## the gas-phase oxidative addition Pt(CH3)2 + SiHCl3 → PtH(SiCl3)(CH3)2
ωB97X-D3(BJ) results
remark: a species has a lower, rearranged form; the bond is only partly broken in the product
r(Si···H) in the product (cleaved bond): 1.77 angstrom
Si–H Mayer bond order in the product (broken bond): 0.39
Pt-Si distance in the product (new bond): 2.27 angstrom
MBO(Pt–Si) for the new bond in the product: 0.89
Pt-H distance in the product (new bond): 1.66 angstrom
MBO(Pt–H) for the new bond in the product: 0.52

## activated complex in the gas-phase protolytic reaction between SiH2I2 and CH3CH2OH that yields SiHI2OCH2CH3 and H2, on the S = 0 spin surface
ωB97X-D3(BJ) results
length of the breaking Si–H bond: 1.71 angstrom
Mayer bond order for the Si-H bond being cleaved: 0.57
length of the breaking H–O bond: 1.14 angstrom
Mayer bond order for the H-O bond being cleaved: 0.48
length of the developing silicon–oxygen bond: 1.78 angstrom
Mayer bond index for the forming Si-O bond: 0.79

## SiHCl3 + SiF4 → SiCl3F + SiHF3 ligand-exchange transition state in the gas phase, on the S = 0 spin surface
ωB97X-D3(BJ) results
length of the developing silicon–hydrogen bond: 1.61 angstrom
Mayer bond index for the forming Si-H bond: 0.50

## transition state of the gas-phase insertion SiH(N(CH3)2)3 + GeH2 → CH3N(CH3)Si(GeH3)(N(CH3)2)N(CH3)CH3, on the S = 0 spin surface
ωB97X-D3(BJ) results
length of the breaking Si–H bond: 1.75 angstrom
Mayer bond order for the Si-H bond being cleaved: 0.37
length of the developing silicon–germanium bond: 2.46 angstrom
Mayer bond index for the forming Si-Ge bond: 0.70
length of the developing germanium–hydrogen bond: 1.71 angstrom
Mayer bond index for the forming Ge-H bond: 0.54